Calculations on the (0001) facet of BInTi [P-6m2, hexagonal] with BEEF-vdW, on RPBE's structures yield an adsorption energy of CO by BEEF-vdW of -0.07 eV.